{"formula": "intermetallic ScRu2Bi", "sg": "Fm-3m, #225", "xc": "hybrid DFT (HSE06)", "calculated band gap [eV]": 0.00}